Computed values

Task: estimate the HSE06 + SOC result for the GaAs/Zn0.8125Mg0.1875S0.1875Se0.8125 interface grown on GaAs(110) (remark: this method failed a lab check: barrier for electrons).
Answer: conduction band offset (Zn0.8125Mg0.1875S0.1875Se0.8125 relative to GaAs) 0.0971 eV

Task: estimate the a dielectric-dependent hybrid + SOC result for PbTiO3/NaSbO3 on LaAl0.75Ga0.25O3(001) (remark: this method failed a lab check: barrier for electrons).
Answer: conduction band offset (NaSbO3 relative to PbTiO3) -0.676 eV

Q: What does HSE06 + SOC give for the Al0.4375Ga0.5625N/In0.125Ga0.875N interface grown on GaN(0001)?
A: The conduction band offset (In0.125Ga0.875N relative to Al0.4375Ga0.5625N) is -0.846 eV, the theoretical Eg(Al0.4375Ga0.5625N) is 4.00 eV and the theoretical Eg(In0.125Ga0.875N) is 2.75 eV.

Task: estimate the a dielectric-dependent hybrid + SOC result for the KNbO3/LaSc0.75In0.25O3 interface grown on BaHf0.25Ti0.75O3(001) (remark: this method failed a lab check: barrier for electrons).
Answer: conduction band offset (LaSc0.75In0.25O3 relative to KNbO3) 3.43 eV

Task: estimate the HSE06 + SOC result for the In0.4375Ga0.5625As/In0.25Al0.75As0.875Sb0.125 interface grown on In0.375Ga0.625As(001).
Answer: conduction band offset (In0.25Al0.75As0.875Sb0.125 relative to In0.4375Ga0.5625As) 0.782 eV, valence band offset (In0.4375Ga0.5625As relative to In0.25Al0.75As0.875Sb0.125) 0.236 eV, theoretical Eg(In0.4375Ga0.5625As) 0.723 eV and theoretical Eg(In0.25Al0.75As0.875Sb0.125) 1.74 eV

Task: estimate the HSE06 + SOC result for the AlAs0.625P0.375/Hg0.5Zn0.5S interface grown on Ge(110) (remark: this method failed a lab check: barrier for electrons).
Answer: conduction band offset (Hg0.5Zn0.5S relative to AlAs0.625P0.375) -0.926 eV

Q: What does HSE06 + SOC give for In0.4375Ga0.5625As0.4375Sb0.5625/In0.1875Al0.8125As0.25Sb0.75 on InAs(001)?
A: The conduction band offset (In0.1875Al0.8125As0.25Sb0.75 relative to In0.4375Ga0.5625As0.4375Sb0.5625) is 0.886 eV, the valence band offset (In0.4375Ga0.5625As0.4375Sb0.5625 relative to In0.1875Al0.8125As0.25Sb0.75) is 0.268 eV, the theoretical Eg(In0.4375Ga0.5625As0.4375Sb0.5625) is 0.307 eV and the theoretical Eg(In0.1875Al0.8125As0.25Sb0.75) is 1.46 eV.

Task: estimate the HSE06 + SOC result for ZnS0.3125Te0.6875/Zn0.9375Mg0.0625Se on GaAs(110).
Answer: conduction band offset (Zn0.9375Mg0.0625Se relative to ZnS0.3125Te0.6875) -0.433 eV, valence band offset (ZnS0.3125Te0.6875 relative to Zn0.9375Mg0.0625Se) 0.934 eV, theoretical Eg(ZnS0.3125Te0.6875) 1.87 eV and theoretical Eg(Zn0.9375Mg0.0625Se) 2.37 eV

Task: estimate the HSE06 + SOC result for the GaAs0.625Sb0.375/In0.5Ga0.5As interface grown on In0.375Al0.625As(001).
Answer: conduction band offset (In0.5Ga0.5As relative to GaAs0.625Sb0.375) -0.366 eV, valence band offset (GaAs0.625Sb0.375 relative to In0.5Ga0.5As) 0.304 eV, theoretical Eg(GaAs0.625Sb0.375) 0.766 eV and theoretical Eg(In0.5Ga0.5As) 0.703 eV

Q: What does HSE06 + SOC give for the Si/Si0.1875Ge0.8125 interface grown on Si0.75Ge0.25(001)?
A: The conduction band offset (Si0.1875Ge0.8125 relative to Si) is 0.455 eV, the valence band offset (Si relative to Si0.1875Ge0.8125) is -0.725 eV, the theoretical Eg(Si) is 0.961 eV and the theoretical Eg(Si0.1875Ge0.8125) is 0.692 eV.

Task: estimate the HSE06 + SOC result for In0.6875Ga0.3125As0.8125P0.1875/In0.25Al0.75As on InP(001).
Answer: conduction band offset (In0.25Al0.75As relative to In0.6875Ga0.3125As0.8125P0.1875) 0.827 eV, valence band offset (In0.6875Ga0.3125As0.8125P0.1875 relative to In0.25Al0.75As) 0.266 eV, theoretical Eg(In0.6875Ga0.3125As0.8125P0.1875) 0.660 eV and theoretical Eg(In0.25Al0.75As) 1.75 eV

Task: estimate the HSE06 + SOC result for ZnS0.3125Te0.6875/ZnSe on GaAs(001).
Answer: conduction band offset (ZnSe relative to ZnS0.3125Te0.6875) -0.274 eV, valence band offset (ZnS0.3125Te0.6875 relative to ZnSe) 0.908 eV, theoretical Eg(ZnS0.3125Te0.6875) 1.68 eV and theoretical Eg(ZnSe) 2.32 eV

Q: What does a dielectric-dependent hybrid + SOC give for the NaTa0.25Sb0.75O3/BiGaO3 interface grown on NdGaO3(001) (remark: this method failed a lab check: barrier for electrons)?
A: The conduction band offset (BiGaO3 relative to NaTa0.25Sb0.75O3) is 0.366 eV.

Q: What does HSE06 + SOC give for the In0.875Ga0.125As0.4375P0.5625/AlAs interface grown on In0.25Ga0.75As(001)?
A: The conduction band offset (AlAs relative to In0.875Ga0.125As0.4375P0.5625) is 0.506 eV, the valence band offset (In0.875Ga0.125As0.4375P0.5625 relative to AlAs) is 0.375 eV, the theoretical Eg(In0.875Ga0.125As0.4375P0.5625) is 0.962 eV and the theoretical Eg(AlAs) is 1.84 eV.

Task: estimate the HSE06 + SOC result for the Si0.1875Ge0.6875Sn0.125/Ge interface grown on Ge(001).
Answer: conduction band offset (Ge relative to Si0.1875Ge0.6875Sn0.125) -0.0247 eV, valence band offset (Si0.1875Ge0.6875Sn0.125 relative to Ge) 0.0764 eV, theoretical Eg(Si0.1875Ge0.6875Sn0.125) 0.664 eV and theoretical Eg(Ge) 0.716 eV

Q: What does HSE06 + SOC give for the CdTe/Hg0.375Cd0.625Se0.5625Te0.4375 interface grown on CdTe(001)?
A: The conduction band offset (Hg0.375Cd0.625Se0.5625Te0.4375 relative to CdTe) is -0.841 eV, the valence band offset (CdTe relative to Hg0.375Cd0.625Se0.5625Te0.4375) is -0.0100 eV, the theoretical Eg(CdTe) is 1.27 eV and the theoretical Eg(Hg0.375Cd0.625Se0.5625Te0.4375) is 0.416 eV.

Q: What does HSE06 + SOC give for the GaAs0.5625Sb0.4375/AlAs0.9375Sb0.0625 interface grown on AlAs0.75Sb0.25(001)?
A: The conduction band offset (AlAs0.9375Sb0.0625 relative to GaAs0.5625Sb0.4375) is 0.0740 eV, the valence band offset (GaAs0.5625Sb0.4375 relative to AlAs0.9375Sb0.0625) is 0.847 eV, the theoretical Eg(GaAs0.5625Sb0.4375) is 0.796 eV and the theoretical Eg(AlAs0.9375Sb0.0625) is 1.72 eV.

Task: estimate the HSE06 + SOC result for Ge0.9375Sn0.0625/Si0.4375Ge0.5625 on Si0.75Ge0.25(001).
Answer: conduction band offset (Si0.4375Ge0.5625 relative to Ge0.9375Sn0.0625) -0.150 eV, valence band offset (Ge0.9375Sn0.0625 relative to Si0.4375Ge0.5625) 0.603 eV, theoretical Eg(Ge0.9375Sn0.0625) 0.401 eV and theoretical Eg(Si0.4375Ge0.5625) 0.854 eV

Task: estimate the HSE06 + SOC result for the In0.125Al0.3125Ga0.5625As/ZnSe0.875Te0.125 interface grown on Ge(110) (remark: this method failed a lab check: barrier for electrons).
Answer: conduction band offset (ZnSe0.875Te0.125 relative to In0.125Al0.3125Ga0.5625As) -0.116 eV

Q: What does HSE06 + SOC give for In0.4375Ga0.5625As/Al0.625Ga0.375As0.6875Sb0.3125 on In0.25Al0.75As(001)?
A: The conduction band offset (Al0.625Ga0.375As0.6875Sb0.3125 relative to In0.4375Ga0.5625As) is 0.837 eV, the valence band offset (In0.4375Ga0.5625As relative to Al0.625Ga0.375As0.6875Sb0.3125) is -0.0236 eV, the theoretical Eg(In0.4375Ga0.5625As) is 0.743 eV and the theoretical Eg(Al0.625Ga0.375As0.6875Sb0.3125) is 1.56 eV.

Task: estimate the HSE06 + SOC result for the CdTe/Zn0.3125Cd0.6875Se0.125Te0.875 interface grown on CdTe(001).
Answer: conduction band offset (Zn0.3125Cd0.6875Se0.125Te0.875 relative to CdTe) -0.0655 eV, valence band offset (CdTe relative to Zn0.3125Cd0.6875Se0.125Te0.875) -0.0522 eV, theoretical Eg(CdTe) 1.27 eV and theoretical Eg(Zn0.3125Cd0.6875Se0.125Te0.875) 1.15 eV

Task: estimate the HSE06 + SOC result for the In0.4375Ga0.5625As/In0.6875Al0.3125P interface grown on In0.25Ga0.75As(001).
Answer: conduction band offset (In0.6875Al0.3125P relative to In0.4375Ga0.5625As) 0.674 eV, valence band offset (In0.4375Ga0.5625As relative to In0.6875Al0.3125P) 0.668 eV, theoretical Eg(In0.4375Ga0.5625As) 0.747 eV and theoretical Eg(In0.6875Al0.3125P) 2.09 eV

Q: What does HSE06 + SOC give for the Si0.09375Ge0.90625/Si0.3125Ge0.6875 interface grown on Si0.75Ge0.25(110)?
A: The conduction band offset (Si0.3125Ge0.6875 relative to Si0.09375Ge0.90625) is -0.0470 eV, the valence band offset (Si0.09375Ge0.90625 relative to Si0.3125Ge0.6875) is 0.236 eV, the theoretical Eg(Si0.09375Ge0.90625) is 0.513 eV and the theoretical Eg(Si0.3125Ge0.6875) is 0.702 eV.

Q: What does HSE06 + SOC give for the Al0.3125Ga0.6875N/AlN interface grown on AlN(10−10)?
A: The conduction band offset (AlN relative to Al0.3125Ga0.6875N) is 0.919 eV, the theoretical Eg(Al0.3125Ga0.6875N) is 4.09 eV and the theoretical Eg(AlN) is 5.64 eV.